Computed values

CoF2 [Pa-3]
functional: r2SCAN+U
Co-projected ⟨ω$_{ph}$⟩: 209 1/cm
F-projected ⟨ω$_{ph}$⟩: 303 1/cm

CsLaCdTe$_{3}$ [Cmcm]
functional: r2SCAN+rVV10
Cs-projected ⟨ω$_{ph}$⟩: 52 1/cm
La-projected ⟨ω$_{ph}$⟩: 99 1/cm
Cd-projected ⟨ω$_{ph}$⟩: 95 1/cm
Te-projected ⟨ω$_{ph}$⟩: 93 1/cm

CoPdTeO$_{6}$ [P$\bar{3}$1c]
functional: r2SCAN+U
Co-projected ⟨ω$_{ph}$⟩: 177 1/cm
Pd-projected ⟨ω$_{ph}$⟩: 278 1/cm
Te-projected ⟨ω$_{ph}$⟩: 249 1/cm
O-projected ⟨ω$_{ph}$⟩: 481 1/cm

Sr2AgCuO4 [P4/mmm]
functional: r2SCAN meta-GGA
Ag-projected ⟨ω$_{ph}$⟩: 141 1/cm
Sr-projected ⟨ω$_{ph}$⟩: 137 1/cm
Cu-projected ⟨ω$_{ph}$⟩: 235 1/cm
O-projected ⟨ω$_{ph}$⟩: 329 1/cm

Pt$_{2}$Se$_{3}$S [P$\bar{3}$m1]
functional: r2SCAN+rVV10
arithmetic mean of the phonon frequencies: 187 1/cm
T$_{D}$ derived from the average phonon frequency: 359 K
max. phononic bandgap width: 55 1/cm
E$_{ZPE}$: 34.8 meV per atom
constant-volume specific heat capacity at 298 K: 0.210 kJ/(kg K)

Y$_{6}$PdBr$_{10}$ [P$\bar{1}$]
functional: r2SCAN+rVV10
Y-projected ⟨ω$_{ph}$⟩: 142 1/cm
Pd-projected ⟨ω$_{ph}$⟩: 171 1/cm
Br-projected ⟨ω$_{ph}$⟩: 98 1/cm

FeTh2S5 [C2/c]
functional: r2SCAN meta-GGA
Fe-projected ⟨ω$_{ph}$⟩: 130 1/cm
Th-projected ⟨ω$_{ph}$⟩: 93 1/cm
S-projected ⟨ω$_{ph}$⟩: 231 1/cm

KLiN$_{2}$H$_{4}$S$_{2}$O$_{6}$ [P2$_{1}$]
functional: r2SCAN meta-GGA
K-projected ⟨ω$_{ph}$⟩: 118 1/cm
Li-projected ⟨ω$_{ph}$⟩: 414 1/cm
N-projected ⟨ω$_{ph}$⟩: 613 1/cm
H-projected ⟨ω$_{ph}$⟩: 1718 1/cm
S-projected ⟨ω$_{ph}$⟩: 664 1/cm
O-projected ⟨ω$_{ph}$⟩: 494 1/cm

mullite-type Bi$_{2}$Fe$_{4}$O$_{9}$
functional: r2SCAN+U
Bi-projected ⟨ω$_{ph}$⟩: 106 1/cm
Fe-projected ⟨ω$_{ph}$⟩: 263 1/cm
O-projected ⟨ω$_{ph}$⟩: 412 1/cm

BaMn$_{2}$O(PO$_{4}$)$_{2}$ [C2]
functional: r2SCAN+U
Ba-projected ⟨ω$_{ph}$⟩: 91 1/cm
Mn-projected ⟨ω$_{ph}$⟩: 263 1/cm
P-projected ⟨ω$_{ph}$⟩: 630 1/cm
O-projected ⟨ω$_{ph}$⟩: 497 1/cm

Y$_{2}$Ru$_{2}$O$_{7}$ [Fd$\bar{3}$m]
functional: r2SCAN meta-GGA
Y-projected ⟨ω$_{ph}$⟩: 169 1/cm
Ru-projected ⟨ω$_{ph}$⟩: 245 1/cm
O-projected ⟨ω$_{ph}$⟩: 438 1/cm

RbCoCl$_{3}$ [P6$_{3}$/mmc]
functional: r2SCAN+U+rVV10
Rb-projected ⟨ω$_{ph}$⟩: 60 1/cm
Co-projected ⟨ω$_{ph}$⟩: 161 1/cm
Cl-projected ⟨ω$_{ph}$⟩: 165 1/cm